According to WC, a (100)-oriented Ti$_{2}$NbPd$_{8}$ surface (space group C2/m, No. 12) (13.2 Å thick film) has a DOS within ~0.2 eV of E$_{F}$ of 0.695 states/eV per atom.

At the optB86b-vdW level, VPtGa (space group I4mm, No. 107) (remark: doubtful: it includes the strain energy of another functional's geometry) shows a formation energy per atom of -0.4 eV/atom.

At the hybrid DFT (HSE06) level, a (100)-oriented MgLaNO surface (space group Pca2$_{1}$, No. 29) (8.5 Å thick film) shows a surface energy of 0.8 J/m².

At the WC level, a substitutional chlorine impurity at the oxygen site (site 1 of 3) in B-divanadium pentoxide (space group C2/c, No. 15) (10% Cl doping) shows a total magnetic moment per cell of 1 μB and a maximum local spin moment of 0.498 μB.

At the hybrid DFT (HSE06) level, a (100)-oriented TaCo$_{5}$ surface (space group Cmmm, No. 65) (5.3 Å thick film) shows an E$_{vac}$ − E$_{F}$ of 4.2 eV.

At the HSE12s level, Sr$_{2}$AuAl$_{7}$ (space group P4mm, No. 99) shows a DOS within ~0.4 eV of E$_{F}$ of 0.263 states/eV per atom.

At the MS-PBEl level, a (001)-oriented HfTaAg surface (space group P4/nmm, No. 129) (9.6 Å thick film) (remark: doubtful: it includes the strain energy of another functional's geometry) shows a surface energy of 3.4 J/m².

According to HSEsol, a (010)-oriented Sr$_{3}$Cd$_{2}$P$_{4}$ surface (space group C2/m, No. 12) (8.6 Å thick film) has a calculated E$_{gap}$ of 0.8 eV.

At the SevenNet-0 (machine-learned potential) level, a substitutional antimony impurity at the arsenic site in LaRhAsO (space group P4/nmm, No. 129) (substitution level 1/8) shows a substitution energy E$_{sub}$ of 0.2 eV.

At the DFT (PBEsol) level, a (100)-oriented Pt$_{2}$Pd$_{2}$Ni$_{5}$ surface (space group C2/m, No. 12) (20.8 Å thick film) shows a DOS within ~0.2 eV of E$_{F}$ of 1.602 states/eV per atom, a spin polarization near the Fermi level of -64.47 % and a maximum local spin moment of 0.865 μB.

At the PET-OMat-S (machine-learned potential) level, Mg$_{3}$IrCu (space group Cmcm, No. 63) shows a mean atomic volume of 17 Å³ per atom.

According to hybrid DFT (HSE06), a substitutional nickel impurity at the iridium site (site 3 of 3) in Ca$_{2}$Ir$_{5}$B$_{4}$ (space group Fmmm, No. 69) (substitution level 1/15) has a substitution energy E$_{sub}$ of 0.8 eV.